DFT results

aqueous reaction Si(NH<sub>2</sub>)<sub>2</sub>NH(SiH<sub>2</sub>NH)<sub>3</sub> (ring cluster model of silicon nitride) + HF with Si–N cleavage at Si(NH<sub>2</sub>)<sub>2</sub>-NH, with 3 extra explicit water molecules and 1 M etchant, via an associative route; ωB97M-V/SMD//B3LYP-D4 (remark: this method missed its lab check); relative Gibbs energy of the post-reaction complex (25 °C, separated reactants as zero): -71.6 kJ mol⁻¹
attack of H<sub>3</sub>PO<sub>4</sub>(aq) that breaks the Si–N bond of Si(NHSiH<sub>3</sub>)F<sub>2</sub>-NHSiH<sub>3</sub> (a cluster representing silicon nitride), with 3 extra explicit water molecules and 1 M etchant, via an associative route; ωB97M-V/SMD//B3LYP-D4 (remark: this method missed its lab check); relative Gibbs energy of the post-reaction complex (25 °C, separated reactants as zero): -36.7 kJ mol⁻¹
the aqueous cleavage of the Ge-Sn bond of GeH2(OH)-SnH3 (a cluster model of GeSn) by HF, 3 further explicit waters, etchant at 1 mol/L, associative path; r2SCAN-D4/SMD//B3LYP-D4 (remark: this method missed its lab check); relative Gibbs energy of the post-reaction complex (25 °C, separated reactants as zero): 16.9 kJ mol⁻¹
aqueous cleavage of the Si-N bond of Si(NH2)2F-NHSiH3 (a cluster model of silicon nitride) by H2O2 (keeping its O-O bond), with 3 extra explicit water molecules and 1 M etchant, via an associative route; r2SCAN-D4/SMD//B3LYP-D4 (remark: this method missed its lab check); relative Gibbs energy of the post-reaction complex (25 °C, separated reactants as zero): -42.4 kJ mol⁻¹
the aqueous cleavage of the Si-O bond of Si(OPO(OH)2)(OSiH3)2-OSiH3 (a cluster model of SiO2) by HF, 3 further explicit waters, etchant at 1 mol/L, associative path; r2SCAN-D4/SMD//B3LYP-D4 (remark: this method missed its lab check); relative Gibbs energy of the post-reaction complex (25 °C, separated reactants as zero): -20.7 kJ mol⁻¹
the aqueous cleavage of the Si-Ge bond of Si(GeH3)(OH)2-GeH3 (a cluster model of SiGe) by NH2O⁻, 3 further explicit waters, etchant at 1 mol/L, associative path; ωB97M-V/C-PCM//B3LYP-D4 (remark: this method missed its lab check); relative Gibbs energy of the post-reaction complex (25 °C, separated reactants as zero): -104.0 kJ mol⁻¹
Si–H bond scission by HF<sub>2</sub>⁻(aq) in the Si(OSiH<sub>3</sub>)<sub>2</sub>(SiH<sub>3</sub>)–H cluster representing the native oxide of Si, with 3 extra explicit water molecules and 1 M etchant, via an associative route; ωB97M-V/C-PCM//B3LYP-D4 (remark: this method missed its lab check); relative Gibbs energy of the post-reaction complex (25 °C, separated reactants as zero): -96.3 kJ mol⁻¹
the aqueous cleavage of the Si-O bond of Si(OSiH3)(OH)F-OSiH3 (a cluster model of SiO2) by acid hydrolysis with H3O⁺, 3 further explicit waters, etchant at 1 mol/L, associative path; ωB97M-V/C-PCM//B3LYP-D4 (remark: this method missed its lab check; probably too high, as the hydronium must stay beside the bond); relative Gibbs energy of the post-reaction complex (25 °C, separated reactants as zero): 59.8 kJ mol⁻¹
the aqueous cleavage of the Sn-O bond of Sn(OH)3-OSn(OH)3 (a cluster model of SnO2) by two HF, 3 further explicit waters, etchant at 1 mol/L, its parts already together, a path on which the metal first binds the new group; r2SCAN-D4/SMD//B3LYP-D4 (remark: this method missed its lab check; includes the metal's uptake of water; the metal may hold too few waters; forms with a further bridge, which can be much lower, were left out); relative Gibbs energy of the post-reaction complex (25 °C, separated reactants as zero): -131.1 kJ mol⁻¹
wet-etch step in which aqueous HF<sub>2</sub>⁻ breaks the Si-N bond of the SiCN cluster model Si(CH<sub>3</sub>)(NH<sub>2</sub>)<sub>2</sub>-NHSiH<sub>3</sub>, with 3 extra explicit water molecules and 1 M etchant, via an associative route; LC-ωPBE-D3(BJ)/SMD//B3LYP-D4 (remark: this method missed its lab check); relative Gibbs energy of the post-reaction complex (25 °C, separated reactants as zero): 1.1 kJ mol⁻¹
aqueous cleavage of the Si-O bond of Si(OH)2(O⁻)-OSiH3 (a cluster model of SiO2 in an alkali) by water (helped by H3PO4), with 3 extra explicit water molecules and 1 M etchant, via an associative route; LC-ωPBE-D3(BJ)/SMD//B3LYP-D4 (remark: this method missed its lab check); relative Gibbs energy of the post-reaction complex (25 °C, separated reactants as zero): -42.7 kJ mol⁻¹